Simulation summary

Within PBEsol+DMFT, Fe4PdTi (space group F-43m) is found to have a highest long-lived on-site d-electron moment in the paramagnetic (PM) phase of 1.521 μ_B, a maximum instantaneous local moment of a d shell of 2.251 μ_B and an effective mass enhancement of 3.463.
Within PBEsol, ordered La2GaSi0.5Ge2.5 (space group C2) is found to have an enthalpy of formation of -0.76 eV/atom.
InPd3Pt4 (space group I4/mmm) was studied in AM05, where its average DOS within approximately ±0.2 eV of the Fermi level equals 1.266 states/eV per atom.
Within mBEEF, Ta3Mo4 (space group R-3m) is found to have a computed electronic band gap of 0.00 eV.
rock-salt InSe (space group Fm-3m) (+2.25% isotropic strain within the (001) plane) was studied in PET-OMAD-S (machine-learned potential), where its strain energy per atom equals 6.633 meV/atom and its half-trace of the in-plane stress tensor (compression negative) equals 1.813 GPa.
Within r2SCAN0, ordered Sn0.1Ge0.3Si0.6 (space group R3m) (+2.4% isotropic strain within the (0001) plane) is found to have a computed electronic band gap of 1.42 eV.
Within HISS, As3In4N (space group P3m1) (P = 4.5 GPa) is found to have a volume per atom of 23.1 Å³ per atom.
AgCd2GaTe4 (space group I-42m) was studied in GW (G₀W₀@r2SCAN), where its computed minimum direct band gap equals 1.453 eV.
C2Mo3Sn2Ti (space group P3m1) (using the Nb3TiC2Sn2 cell parameters) was studied in r²SCAN, where its average DOS within approximately ±0.2 eV of the Fermi level equals 0.561 states/eV per atom.
Within LAK, B2NP (space group P-4m2) is found to have an electron effective mass m* of 0.33 m₀.
CuSr (space group Cmcm) was studied in BEEF-vdW, where its lowest optical-branch frequency at the BZ center (negative for an imaginary mode) equals 87.41 cm⁻¹.
Within HSE06, Ga2Se2Te (space group I41md) is found to have a computed minimum direct band gap of 2.685 eV.
Within PET-MAD-S 1.6 (machine-learned potential), AlBTi2Zr (space group P4/mmm) is found to have a G_VRH of 85.41 GPa, a Hill Young's modulus EH of 208.0 GPa, an elastic stiffness coefficient c11 of 277.8 GPa, an elastic stiffness coefficient c12 of 47.91 GPa, an elastic stiffness coefficient c13 of 38.11 GPa and an elastic stiffness coefficient c33 of 302.2 GPa.
As2Cr3O2Sr2 (space group I-4m2) (-2% isotropic strain within the (001) plane) was studied in LDA, where its magnetic moment per atom equals 0.38 μB/atom.
Within RPA@r2SCAN, MgNScZr2 (space group P4/mmm) is found to have an enthalpy of formation of -0.78 eV/atom.
Within PBEsol, Br2Cs3F (space group P-3m1) is found to have an electron effective mass m* of 0.37 m₀.